Simulation summary

ZnO(10-10) (P63mc)/BeS(110) (F-43m) by r2SCAN+rVV10 with HSE06 band edges → VBO (ZnO − BeS) -0.425 eV, CBO (ZnO − BeS) -1.98 eV